First-principles data

The reaction SiH2(NEt2)2 → SiH(NEt2)2* + H* (SiH2(NEt2)2 = bis(diethylamino)silane) at a full inhibitor layer of (dimethylamino)trimethylsilane (bound by SiMe3(NMe2) → SiC5H14N* + ½ H2; 2.0 per nm²), less one molecule per cell, on clean W(110) surface (1.48 nm² cell) was studied in r2SCAN+rVV10, where its reacting Si–H bond distance at the saddle point equals 2.01 Å and its reacting H–W bond distance at the saddle point equals 1.80 Å.